crystal  symmetry  system  theory  remark  result
magnesium lanthanum rhodium germanide (MgLaRhGe₂)  I4̄m2  (1 0 0) surface, 12.5 Å thick film  EV93  -  density of states N(E) averaged over approximately E_F ± 0.2 eV 0.580 states/eV per atom
CaSnO3  -  (110) film, about 12 Å thick (on the ordered crystal's own axes), with Ba for the outermost Ca  HISS  doubtful: the cells may differ in a second way, such as a distortion that only some of them made, so their differences needn't come from the stated change  computed band gap 4.3 eV
La-Au-Zn-Ga compound La₂Au₄ZnGa₃  C222  Y_La defect, 1 in every 6 substituted  r²SCAN  -  ΔE_sub 0.4 eV
silver copper tin antimonide (Ag₁₁CuSn₃Sb)  Pmm2  Li_Ag defect (site 6 of 6), 1 in every 22 substituted  optB88-vdW  -  density of states N(E) averaged over approximately E_F ± 0.4 eV 0.262 states/eV per atom
indium gallium telluride (InGa₂Te₃)  Cm  -  rVV10  -  cell volume per atom 33 Å3/atom
cesium cerium iodide (Cs₂CeI₆)  Fm3̄m  -  GGA-PBEsol  -  a-axis length 11.74 Å; ρ_calc 4.788 g cm⁻³; average nearest-neighbor distance ⟨d_NN⟩ 3.247 Å; min. internuclear distance 2.988 Å
Na2Cu2CrTe4  C2/m  -  r2SCAN+rVV10  -  cell volume per atom 24 Å3/atom
Ba2CaScTi2O9  P-3m1  -  rMS-RPBEl  -  heat of formation -2.9 eV/atom
Ba4MgIn  P4/mmm  neutral Mg-on-Ba antisite (13-fold site), 24-atom cell  HSE  -  density of states N(E) averaged over approximately E_F ± 0.4 eV 0.838 states/eV per atom
sodium uranium oxide (Na₄UO₅)  I4/m  (0 0 1) surface, 4.6 Å thick film  SevenNet-0 (machine-learned potential)  -  surface energy γ 0.4 J/m2
RbLi2F3  I4/mmm  (100) surface, 3.9 Å film  WC  -  IP 6.8 eV
Ti-Nb-Ru compound TiNb₂Ru₃  P4/mmm  -  PET-MAD-S 1.6 (machine-learned potential)  -  K_0 179 GPa
potassium magnesium tin telluride (K₂MgSnTe₄)  I4̄2m  V_Mg× defect, supercell size: 32 atoms  GGA-PBEsol  doubtful  total spin moment per cell 0.155 μ_B; maximum site-projected spin moment 0.013 μ_B
In₇GaP₆As₂  Pm  In_As× defect (next to 4 In), vs. pure elements, 32 atoms/cell  r2SCAN+D3(BJ)  doubtful  formation enthalpy 2.4 eV
manganese cobalt oxide (MnCoO₄)  Imma  (1 1 0) surface, 6.0 Å thick film  HISS  -  computed band gap 1.9 eV
Hf₆CN₅  C2/m  (1 0 0) surface, 13.5 Å thick film  r²SCAN  -  density of states N(E) averaged over approximately E_F ± 0.2 eV 0.259 states/eV per atom
Fe-Ni compound FeNi₅  Cmmm  (0 1 0) surface, 15.6 Å thick film  HSE  -  E_vac − E_F 4.1 eV
indium aluminum arsenide (In₂Al₅As₇)  Cm  In_As× defect (site 7 of 7), vs. pure elements, 42 atoms/cell  PET-OMat-S (machine-learned potential)  -  formation enthalpy 3.0 eV
RbLiMoO4  P63  -  TASK  doubtful  CBM effective mass 5.51 m0
ScAgCuAl  F-43m  neutral Al vacancy, 32-atom cell  GGA-PBEsol  -  density of states N(E) averaged over approximately E_F ± 0.4 eV 0.430 states/eV per atom
Ag2CdSnS3Se  Cm  -  TASK  -  reciprocal of the direction-averaged inverse hole effective mass 0.462 m0; median optical transition energy E_med 6.246 eV
titanium niobium carbide (TiNbC₂)  P4/mmm  Bᵢ× defect, vs. pure elements, 32 atoms/cell  PET-MAD-S 1.6 (machine-learned potential)  -  formation enthalpy 2.0 eV
Pt4Si  P4/nmm  neutral H interstitial, 40-atom cell  GGA-PBEsol  -  density of states N(E) averaged over approximately E_F ± 0.4 eV 0.605 states/eV per atom
yttrium manganese nickel oxide (Y₂MnNiO₆)  C2/m  V_Y× defect, vs. pure elements, 40 atoms/cell  r²SCAN  -  formation enthalpy 11.2 eV